formula, symmetry, case, theory, remark, substitutional energy [eV]
Sb2S3, P-1, "Si substituting for Sb (site 3 of 4), 1 in 16", r2SCAN+rVV10, doubtful: it includes the strain energy of another functional's geometry, 0.3
orthorhombic HfPtGe, "Pnma, #62", "substitutional Sn impurity at the Ge site, on 1 of 8 sublattice sites", PET-OMat-S (machine-learned potential), -, 1.0
tetragonal TaNbMoMn, "P4mm, #99", "substitutional Cr impurity at the Mn site, on 1 of 8 sublattice sites", HSE06, doubtful: it includes the strain energy of another functional's geometry, -0.1
Ba3Rh4Sn4, I-42m, "Al substituting for Sn, 1 in 12", PET-OMat-S (machine-learned potential), -, 0.2
orthorhombic Sr2Cu3O5, "Cmmm, #65", "substitutional N impurity at the O site (site 2 of 3), on 1 of 20 sublattice sites", LDA, doubtful: it includes the strain energy of another functional's geometry, 3.5
MnFe2Si, Fm-3m, "Au substituting for Fe, 1 in 16", r2SCAN, doubtful: it includes the strain energy of another functional's geometry, 1.2
rhombohedral Ba3MoO6, "R-3, #148", "substitutional F impurity at the O site (site 1 of 2), on 1 of 24 sublattice sites", r2SCAN+D3(BJ)-ATM, -, -0.9
BaAgSb, P63/mmc, "Ni substituting for Ag, 1 in 8", HSE06, doubtful: it includes the strain energy of another functional's geometry, 0.9
palmierite-type Sr3V2O8, -, "substitutional Ta impurity at the vanadium site, on 1 of 4 sublattice sites", HSE06, doubtful: it includes the strain energy of another functional's geometry, -0.3
MgIn8Bi6, R-3, "Pb substituting for Bi, 1 in 12", PBEsol, -, 0.2
monoclinic CsAlTe2, "C2/c, #15", "substitutional P impurity at the Te site, on 1 of 24 sublattice sites", LDA, doubtful: it includes the strain energy of another functional's geometry, 1.7
rhombohedral Ga7P3As3Sb, "R3m, #160", "substitutional Al impurity at the Ga site (site 5 of 7), on 1 of 21 sublattice sites", LDA, doubtful: it includes the strain energy of another functional's geometry, -0.4